First-principles data

compound & symmetry & system & functional & remark & result \\
\hline
amorphous HfO$_{2}$ film surface with an areal OH density of 6.7/nm² & - & reaction Hf(NMe2)4 → HfC8H24N4(H)* (in which the surface's O-H bond parts, with what it took from the surface in brackets; Hf(NMe2)4 = tetrakis(dimethylamido)hafnium) at a full inhibitor layer of (diethylamino)trimethylsilane (bound by SiMe3(NEt2) + H* → SiC3H9* + C4H11N; 2.5 per nm²), less one molecule per cell,, 1.19 nm² periodic slab, gas held at 10 Pa & transition-state theory on rev-vdW-DF2//r2SCAN+rVV10 & not checked against measurements; a product has no bond to the surface, and might desorb; one patch of a glass that a learned potential made; the product can fall back, so it assumes a further step that takes 1 s; with estimated vibrations & log10 of the net rate per site in s⁻¹, ignoring competing reactions (150 °C) -14.9; log10 of the net rate per site in s⁻¹, ignoring competing reactions (250 °C) -16.0; log10 of the net rate per site in s⁻¹, ignoring competing reactions (350 °C) -16.8 \\
bare W(110) surface & - & reaction Ru(chd)(CO)3 → Ru(chd)(CO)2* + CO* (Ru(chd)(CO)3 = tricarbonyl(1,3-cyclohexadiene)ruthenium), 1.13 nm² surface unit cell & RPBE//r2SCAN+rVV10 & r2SCAN+rVV10 missed its lab check on barriers & activation barrier (from the adsorbed state) 0.36 eV; transition-state energy (relative to the separated reactants) -2.02 eV \\
an In vacancy with added 2 H near the interface of amorphous HfO2 on amorphous In3GaZn2O8 & - & 3.2 Å into the amorphous In3GaZn2O8 from interface 1 & r²SCAN & one site in one model; includes a wider rearrangement of the stack; not checked against measurements & binding energy (positive if bound) relative to 2 free H atoms (charge 0 before and after) 8.78 eV; binding energy (positive if bound) relative to 2 free H atoms (Fermi level at the VBM of amorphous In3GaZn2O8) 8.63 eV \\
(110)-oriented ZnF$_{2}$ surface & - & ligand transfer F* + BCl3 → Cl* + BFCl2, which hands Cl to a top Zn atom (originally bonded to 5 F), surface unit cell of 1.65 nm² & ωB97M-V//r2SCAN+rVV10 & r2SCAN+rVV10 missed its lab check on barriers; no saddle was found & activation barrier (from the adsorbed state) 0.38 eV; overall barrier (largest rise from any state to a later one, desorption included) 0.38 eV \\
amorphous 10:1:1 indium-gallium-zinc oxide & - & O atom (bonded to 4 In; 3.92 Å from the defect) at an O vacancy holding one H (charge -1; as H on metal; the missing O was bonded to 3 In; nearest metals In at 2.1 Å, In at 2.2 Å, In at 2.4 Å, Ga at 2.9 Å and In at 3.5 Å) & LAK on r2SCAN geometries & such values missed their lab check; a learned potential made the glass; it may ionize in a larger cell; metals trap two of the electrons, and in HSE06 such forms are almost never as stable as charge +1; includes a lasting rearrangement of the glass & quadrupole coupling C_Q of ¹⁷O 1.72 MHz \\
Al(CH$_{3}$)F/Mo(321) adsorption system & - & - & optB88-vdW//rev-vdW-DF2 & the same calculation in rev-vdW-DF2 missed its lab check & formation energy (against Al(s), CH4(g), HF(g) and H2(g)) -2.89 eV \\
clean monoclinic ZrO$_{2}$($\bar{1}$11) substrate after H$_{2}$O adsorption & - & coverage 0.75 per nm², reacted: split into OH (on Zr) and H (on O), 1 O-H bond opened & HSE06-D3//r2SCAN+rVV10 & other products may be lower & reactive adsorption energy from the gas (negative if exothermic) -1.47 eV \\
CrB-type HfPt & - & at the r2SCAN equilibrium geometry, lattice constants ordered a < c < b & HSE06 + Boltzmann transport with a constant mean free path & the same calculation in r2SCAN missed its lab check; the lattice has imaginary phonons at 295 K in one or more functionals & ordinary weak-field Hall coefficient at 295 K (negative if electron-like) (field along a) -1.92 ×10⁻¹⁰ m³/C; ordinary weak-field Hall coefficient at 295 K (negative if electron-like) (field along b) 0.611 ×10⁻¹⁰ m³/C; ordinary weak-field Hall coefficient at 295 K (negative if electron-like) (field along c) -1.07 ×10⁻¹⁰ m³/C; ordinary weak-field Hall coefficient at 295 K (negative if electron-like) (averaged over directions) -0.793 ×10⁻¹⁰ m³/C \\
reaction AlH3(N(CH3)3)* → AlH3* + N(CH3)3* on Ir(111) precovered with 11.6 F per nm² & - & 1.03 nm² surface supercell & harmonic transition-state theory on rev-vdW-DF2 & this method missed its lab check on clean surfaces' barriers; only an estimate, as no saddle converged; may be too fast, as any rise to the separated fragments isn't counted & log10 of the reaction probability per collision from the gas (300 °C, if the layer doesn't block it) 0.0 \\
cyclo[CH$_{2}$CH$_{2}$CH$_{2}$CH$_{2}$CH$_{2}$]* to cyclo[CH$_{2}$CH$_{2}$CH$_{2}$CH$_{2}$CH]* + H* over Si-terminated C54-TiSi$_{2}$(111) & - & - & RPBE//rev-vdW-DF2 & - & energy of the transition state relative to the gas-phase reactant 1.97 eV \\
bare Ru(0001) surface & - & bis(tert-butylimido)bis(dimethylamido)molybdenum adsorbed, 1.57 nm² surface unit cell & r2SCAN+rVV10 & - & molecular adsorption energy (negative if bound) -4.20 eV \\
LiPtIn$_{2}$ & #225 & DFT-r2SCAN optimised crystal structure & r2SCAN + spin-orbit coupling & - & product ρλ of resistivity and mean free path (constant mean free path) 12.6 ×10⁻¹⁶ Ω m² \\